Calculated properties

## CoGa2Ir (space group P4/mmm, #123), Al_Co, 1 in every 8 substituted
r²SCAN results
remark: doubtful
substitution energy: 1.19 eV

## famatinite-type AsCu3Se4, Cl_Se, 1 in every 16 substituted
BEEF-vdW results
remark: doubtful: it includes the strain energy of another functional's geometry
substitution energy: -0.85 eV

## Al3As6GaIn2 (space group P1, #1), Ge_Ga, 1 in every 4 substituted
HSE results
remark: doubtful
substitution energy: 1.82 eV

## CaGa2Mg5 (space group Immm, #71), Si_Ga, 1 in every 6 substituted
r²SCAN results
substitution energy: 0.13 eV

## MgRh4ZnGa2 (space group P4/mmm), Co substituting for Zn, 1 in 4
GGA-PBEsol results
substitution energy: 1.49 eV

## AsCdInS (space group R3m, #160), Cu_Cd, 1 in every 7 substituted
PET-OMat-S (machine-learned potential) results
substitution energy: 1.08 eV

## Ca2GaIn5 (space group I4/mmm, #139), Sn_In (next to 4 Ca, 2 Ga and 6 In), 1 in every 20 substituted
HSE results
substitution energy: -0.03 eV

## BiCs2I6In (space group R-3, #148), Pb_Bi, 1 in every 4 substituted
r2SCAN+rVV10+SOC results
remark: doubtful: it includes the strain energy of another functional's geometry
substitution energy: -0.87 eV